Task: estimate the r2SCAN+rVV10 result for the etch step (*O)SiF3 + HF(g) + HF(g) → *OH + HF(g) + SiF4(g) (HF breaking the last Si-O back bond, with a second HF as the proton's relay; once the site has reacted with 2 HF) on α-cristobalite SiO2(101) with 4.9 NH2 per nm² (1.63 nm² cell) (remark: not checked against measurements; a proton is already shared or passed in the adsorbed state; other bonds change too; the surface is metastable, as it has a lower form).
Answer: co-adsorption energy of the two reactant molecules (negative if bound) -1.71 eV

Q: What does HSE06-D3(BJ)//r2SCAN+rVV10 give for the reaction N-WCl4* + NH3 + NH3 → N-WCl3(NH2)* + NH3·HCl (co-reactant's ligand exchange; following N-H* + WCl5 → N-WCl4* + HCl; the grafted W is bonded to one N of the surface; one surface proton has also moved) on β-Si3N4(0001) with 6.0 NH2 and 6.0 NH per nm² (1.50 nm² cell) (remark: not checked against measurements)?
A: The co-adsorption energy of both molecules before reaction, negative if bound is -1.31 eV and the reaction energy ΔE, separated reactants → adsorbed products (before desorption) is -0.64 eV.

Q: What does r2SCAN+rVV10 give for the etch step (*Ge)GeF3 + HF(g) + NH3(g) → *GeH + GeF4(g) + NH3(g) (HF breaking the last Ge-Ge back bond, with NH3 as the proton's relay; once the site has reacted with 2 HF) on (100) germanium with a 2×1 dimer reconstruction and every dimer atom singly H-terminated (lateral cell size: 1.28 nm²) (remark: not checked against measurements)?
A: The co-adsorption energy of the two reactant molecules (negative if bound) is -1.26 eV.